Computed values

Ta2AsP (space group Imm2), (010) surface, 10.1 Å film / LDA / electronic DOS in a window of about ±0.2 eV centered on the Fermi energy: 0.482 states/eV per atom
nickel hydride (NiH) (space group #225), (001) surface, 5.6 Å slab / PBE (remark: doubtful) / electronic DOS in a window of about ±0.2 eV centered on the Fermi energy: 0.622 states/eV per atom
intermetallic TaAg3 (space group #221), (111) surface, 4.8 Å slab / WC / electronic DOS in a window of about ±0.2 eV centered on the Fermi energy: 1.343 states/eV per atom
intermetallic Ru2CoPtAl4 (space group #123) / WC / electronic DOS in a window of about ±0.2 eV centered on the Fermi energy: 0.417 states/eV per atom
NiPdGeSi (space group #31), (100) surface, 5.1 Å slab / AM05 / electronic DOS in a window of about ±0.2 eV centered on the Fermi energy: 0.405 states/eV per atom
anti-CdI2-type Ti2O, (11-20) surface, 6.0 Å slab / PBE / electronic DOS in a window of about ±0.2 eV centered on the Fermi energy: 1.052 states/eV per atom
intermetallic CoCu (space group #187) / PBEsol / electronic DOS in a window of about ±0.2 eV centered on the Fermi energy: 1.038 states/eV per atom / average vF: 3.126 10⁵ m/s / electron spin polarization in an energy window around EF: -66.32 % / GH: 73.26 GPa / modulus of elasticity (Hill average): 195.5 GPa / C11: 333.0 GPa
SiC (space group Ama2) / r2SCAN / electronic DOS in a window of about ±0.2 eV centered on the Fermi energy: 0.180 states/eV per atom
Cu3SbSe4 (space group I-42m) / PBE / electronic DOS in a window of about ±0.2 eV centered on the Fermi energy: 0.380 states/eV per atom
TiGeSb (space group #129), (100) surface, 3.7 Å slab / PBEsol / electronic DOS in a window of about ±0.2 eV centered on the Fermi energy: 0.891 states/eV per atom
intermetallic Mg5Pb (space group #189), (10-10) surface, 14.5 Å slab / LDA (remark: doubtful) / electronic DOS in a window of about ±0.2 eV centered on the Fermi energy: 0.459 states/eV per atom
MoGe2 (space group Pnma), (001) surface, 17.1 Å film / PW91 / electronic DOS in a window of about ±0.2 eV centered on the Fermi energy: 0.306 states/eV per atom
magnesium tin arsenide (Mg2Sn2As3) (space group #160), (11-20) surface, 10.1 Å slab / PBEsol / electronic DOS in a window of about ±0.2 eV centered on the Fermi energy: 0.155 states/eV per atom
vanadium titanium oxide (VTiO4) (space group #65), (010) surface, 13.0 Å slab / PBEsol / electronic DOS in a window of about ±0.2 eV centered on the Fermi energy: 0.373 states/eV per atom / electron spin polarization in an energy window around EF: 99.64 % / largest local spin magnetic moment μ_spin: 0.799 μB
BaCu2As2 (space group I4/mmm), (101) surface, 7.9 Å film / PBEsol / electronic DOS in a window of about ±0.2 eV centered on the Fermi energy: 0.471 states/eV per atom
Ni2TlS2, (101) film, about 7 Å thick, with Se for the outermost S / r²SCAN+rVV10 / electronic DOS in a window of about ±0.2 eV centered on the Fermi energy: 0.921 states/eV per atom